Calculated properties

* F7In3Se, Br substituting for F (Br(F)) (site 1 of 3) in a sheet, 1/21 substitution: TASK (remark: doubtful) ionization potential (IP) 8.01 eV
* Ba2Au in I4/mcm, (100) surface, 11.8 Å film: r²SCAN E_vac − EF 2.27 eV
* HfZr2TiO8 in C2/m, N substituting for O (next to 1 Hf and 2 Zr), 1 in 24: HSE06 calculated widest DOS gap near the Fermi level EF 2.526 eV, calculated energy gap between occupied and unoccupied states 2.526 eV, cell spin magnetic moment 1 μ_B, largest local spin magnetic moment μ_spin 0.696 μ_B
* Cs2AgAuCl2Br4 in I4/mmm, (100) surface, 15.1 Å film: HSE06 calculated band gap 1.89 eV
* Ba4Ca4Cd3Zn in Cm: HSE06 calculated band gap 0.00 eV
* AsGe5La8 in I-4: HSE03 average DOS within approximately ±0.4 eV of the Fermi level 0.566 states/eV per atom
* Bi6LaY5(010) surface in C2/m, 6.7-Å-thick slab: PBEsol surface energy σ 1.12 J/m²
* PdSbSr(11-20) surface in P63/mmc, 9.0-Å-thick slab: HSE06 calculated band gap 0.00 eV
* stibnite S3Sb2 in Pnma, atomically thin sheet, 1L: LDA (remark: doubtful: it includes the strain energy of another functional's geometry) formation energy per atom -0.25 eV/atom
* CsVMo2O8, (10-10) film, about 15 Å thick: HSE06 electron affinity χ 3.59 eV
* AsCdISr in R-3m, atomically thin sheet, 1L: r2SCAN+D3(BJ) directionally averaged hole effective mass (harmonic mean) 0.250 m0
* zinc-blende Si0.5Ge0.5 in F-43m, Nb substituting for Si (Nb(Si)), 1/27 substitution: HSE06 (remark: doubtful) calculated widest DOS gap near the Fermi level EF 0.685 eV, calculated energy gap between occupied and unoccupied states 0.685 eV; vs experiment: Si0.5Ge0.5 (alloy, amorphous): optical gap = 1.45 eV (film, hydrogenated a-Si,Ge:H, about 50 at.% Ge, glow discharge, Tauc plot)
* La8Pt2Ru3 in P-1, neutral vacancy on the Ru sublattice (V(Ru)) (6-fold site), supercell size: 26 atoms: HSE06 average DOS within approximately ±0.4 eV of the Fermi level 0.618 states/eV per atom
* AuCu3 in Pmmm: PBEsol transverse wave speed cT in a polycrystalline solid 1.905 km s⁻¹, elastic Debye temperature θD 273.2 K; vs experiment: AuCu3 (Pm-3m): Debye temperature = 284 K
* CrNaSe2 in R3m, As substituting for Se (As(Se)) (site 2 of 2), 1/14 substitution: SevenNet-0 (machine-learned potential) substitutional energy 1.62 eV
* Al2Mg3Pd4(11-20) surface in P-3m1, 8.7-Å-thick slab: HSE06 (remark: doubtful) average DOS within approximately ±0.2 eV of the Fermi level 0.385 states/eV per atom
* Pt3Ni in Pmmm, (110) surface, 6.6 Å film: PBEsol average DOS within approximately ±0.2 eV of the Fermi level 1.909 states/eV per atom, spin polarisation near the Fermi level -37.18 %, largest local spin magnetic moment μ_spin 0.858 μ_B
* Mo3Nb2Ta in Amm2: PET-OMAD-S (machine-learned potential) lowest q = 0 optical phonon frequency ν_opt (minus sign if imaginary) 121.7 cm^-1
* Fe3Al2 in Fdd2, (100) surface, 6.4 Å film: HISS (remark: doubtful: the cells may differ in a second way, such as a distortion that only some of them made, so their differences needn't come from the stated change) E_vac − EF 4.56 eV
* La2Cu6P3 in P31m, neutral Cu vacancy (10-fold site), 33-atom cell: r²SCAN average DOS within approximately ±0.4 eV of the Fermi level 0.368 states/eV per atom
* Al2AsIn3P4(100) surface in C2, 18.2-Å-thick slab: WC ionization potential (IP) 4.63 eV
* Na2NiO4Pb in P2/m, F substituting for O (F(O)) (next to 3 Na, 2 Ni and 1 Pb), x_F = 25%: HSEsol (remark: doubtful) calculated widest DOS gap near the Fermi level EF 0.859 eV
* MgY4AuZn2 in R-3m, Ag substituting for Mg, 1 in 4: r²SCAN average DOS within approximately ±0.4 eV of the Fermi level 0.694 states/eV per atom
* CsCaHF2 in P4/mmm, Ba substituting for Cs, 1 in 8: AM05 (remark: doubtful) cell spin magnetic moment 0.318 μ_B, largest local spin magnetic moment μ_spin 0.015 μ_B